We ran r2SCAN+D3(BJ)-ATM on Ti on the Ir site (site 1 of 2) in TaIr (space group Pmma) (1 in every 12 substituted) and found that its substitution energy is 1.39 eV.
When Fr2NaTlF6 (space group Fm-3m) is calculated with mBJ, the calculated widest gap near the Fermi level is 5.492 eV and the calculated gap between filled and empty levels is 5.492 eV.
We ran r²SCAN on a neutral Ti vacancy in Ti2Pt2Pd (space group P4/mbm) (supercell size: 30 atoms) and found that its density of states within about 0.4 eV of the Fermi level is 0.670 states/eV per atom.
We ran GGA-PBEsol on Pd2In3 (space group P-3m1) and found that its volume is 19.5 Å³/atom.
We ran GGA-PBEsol on chalcopyrite ZnGeSb2 and found that its elastic constant C44 is 35.32 GPa, its highest zone-centre vibration of the computed cell is 223.2 cm⁻¹, its Poisson's ratio (Hill average) is 0.275, its longitudinal speed of sound in a polycrystal is 3.979 km/s, its transverse speed of sound in a polycrystal is 2.218 km/s and its elastic Debye temperature is 241.7 K.
We ran PET-OMat-S (machine-learned potential) on Ca2MoAgO6 (space group C2/m) and found that its volume is 13.6 Å³/atom.
We ran r²SCAN on the (11-20) surface plane of RuNi (space group P3m1) (5.3 Å slab) and found that its mean distance to the nearest neighbour is 2.442 Å, its distance between the film's outermost nuclei is 3.927 Å and its shortest distance between two atoms is 2.378 Å.
We ran HSE on the (11-20) surface plane of CaHfO3 (space group R-3) (11.0 Å slab) and found that its calculated band gap is 5.31 eV.
When the (111) surface of RhNi3 (space group Pm-3m) (6.2 Å film) is calculated with HSEsol (remark: doubtful: it includes the strain energy of another functional's geometry), the surface energy is 1.52 J/m2.
We ran GGA-PBEsol on Zr on the Ti site in Hf5TiN6 (space group P-6m2) (1 in every 4 substituted) and found that its substitution energy is -0.37 eV.
We ran HLE17 on CaCu2Au2Al8 (space group C2/m) and found that its calculated band gap is 0.00 eV.
We ran r2SCAN+D4 on a neutral Li interstitial in GaAlBP3 (space group Cm) (36-atom cell, from the pure elements) and found that its formation energy is 0.91 eV.